{"formula": "BaGaSiF", "sg": "P4/nmm, no. 129", "case": "same cell size and shape as BaAlSiF", "xc": "DFT-HSE06", "calculated band gap [eV]": 0.0}
{"formula": "RbKMoCl4Br2", "sg": "C2, no. 5", "case": "under uniaxial strain of +1.2% in the [001] direction", "xc": "PBEsol+DMFT", "largest lasting moment of a d shell in the paramagnet [μB]": 1.860, "largest instantaneous moment of a d shell [μB]": 2.277}
{"formula": "HgSe", "sg": "P3221, no. 154", "case": "+2.4% axial strain along [1-100] at fixed cross-section", "xc": "DD-r2SCANH", "calculated smallest direct gap [eV]": 2.283, "expt.": "unstrained HgSe (F-43m): band gap 0.0 eV (zero-gap material)"}
{"formula": "Pb2H4O2SSe", "sg": "Pc, no. 7", "xc": "DSH", "calculated smallest direct gap [eV]": 2.632}
{"formula": "Ti5Pt3", "sg": "P-4m2, no. 115", "xc": "EAM (force field)", "shear modulus (Hill average) [GPa]": 33.16, "Young's modulus (Hill average) [GPa]": 92.77, "elastic constant C11 [GPa]": 258.6, "elastic constant C12 [GPa]": 90.71, "elastic constant C13 [GPa]": 101.5, "elastic constant C33 [GPa]": 273.4}
{"formula": "BeHgZn2S4", "sg": "R3m, no. 160", "xc": "DFT-HSE06", "calculated band gap [eV]": 2.1}
{"formula": "TaW4MoAs6", "sg": "P3m1, no. 156", "xc": "PET-MAD-S 1.6 (machine-learned potential)", "formation energy [eV/atom]": 0.4}
{"formula": "Cu9In2Ge", "sg": "P4/mmm, no. 123", "case": "+1% (110) biaxial strain", "xc": "optB88-vdW", "density of states within about 0.4 eV of the Fermi level [states/eV per atom]": 0.307}